intermetallic WPt5 (space group P4/mmm) by PET-OMat-S (machine-learned potential) => GH 80.27 GPa, VRH Young's modulus 217.5 GPa, C11 398.5 GPa, C12 139.0 GPa, C13 208.7 GPa, C33 332.9 GPa
Pd2PtCd2O8 (space group C2/m), on the lattice of Pd2PtZn2O8 by WC => calculated band gap 1.3 eV
Ag5Zn3 (space group Amm2) by r2SCAN => volume 16 A^3/atom
potassium strontium phosphide KSrP (space group P4/nmm) by LDA => mh* (harmonic average over directions) 0.848 m₀